HSE06 hybrid DFT gives Ho₂GeBr₂ (R3̄m) an electron drift mobility along the source–drain axis of 130 cm²/(V s) and a 1/τ_POP of channel electrons of 61.5 per ps.